Simulation summary

formula  symmetry  system  functional  remark  net spin on the atom (in its Voronoi cell) [electrons]
c-Si  -  Zn_Si-As_Si pair, charge 0, spin 1/2, about Cs symmetry, nucleus: Si with 4 Si at 2.36 to 2.37 Å, 2.36 Å from the atom with the most spin, mean of 2 alike  PBEsol on HSE06 geometries  -  0.033
monoclinic InGaZnO₄  P2/m, no. 10  V_Ga-Sn_Ga pair, Ga and Zn ordered in rows, charge -1, spin 1/2, about C1 symmetry, nucleus: Sn with 5 O at 1.94 to 2.06 Å, part of the defect, 4.01 Å from the atom with the most spin  DD-PBE0 on HSE06 geometries  this charge is never the stable one  0.000
beta-Si₃N₄  -  point defect P_N, charge +1, spin 1/2, on the N site with 3 Si at a mean 1.73 Å, about C3h symmetry, nucleus: Si with 4 N at 1.72 to 1.73 Å, 4.38 Å from the atom with the most spin, mean of 6 alike  HSE06  this charge is never the stable one  0.001
4H-SiC  -  point defect Tiᵢ, 4H polytype, charge +2, spin 1, about C3v symmetry, nucleus: Si with 4 C at 1.78 to 2.05 Å and 1 Ti at 2.22 Å, 2.22 Å from the atom with the most spin, mean of 3 alike  DD-PBE0 on HSE06 geometries  -  0.055
quartz (SiO₂)  P3₂21, no. 154  point defect Bᵢ, charge +2, spin 1/2, about C1 symmetry, nucleus: Si with 4 O at 1.58 to 1.77 Å, 2.86 Å from the atom with the most spin  r²SCAN on HSE06 geometries  this charge is never the stable one  0.015
zinc-blende SiGe  F-43m  vacancy of Si next to interstitial H, an ordered alloy, charge -2, spin 1/2, about Cs symmetry, nucleus: Si with 4 Ge at 2.40 to 2.42 Å, 6.3 Å from the atom with the most spin, mean of 2 alike  DD-PBE0 on HSE06 geometries  -  0.017
monoclinic HfO2  P21/c  La on Hf's site next to a vacancy of O, charge -2, spin 1/2, on the O site with 3 Hf at a mean 2.08 Å, about C1 symmetry, nucleus: Hf with 6 O at 2.03 to 2.31 Å, 3.24 Å from the atom with the most spin  DD-PBE0 on HSE06 geometries  -  0.016